Calculated properties

Ba2GaSbO6 (Fm-3m, No. 225)
functional: DD-RSH-CAM
calculated smallest direct gap: 3.074 eV

Ba2NiF6 (I4/mmm, No. 139)
functional: DFT (r2SCAN)
lattice parameter a: 4.065 angstrom
unit-cell edge length c: 16.12 angstrom
crystallographic density Dx: 5.576 g/cm³
mean distance to the closest neighbouring atom: 2.251 angstrom
experimental value: a = 4.054, c = 16.341 Å (tetragonal)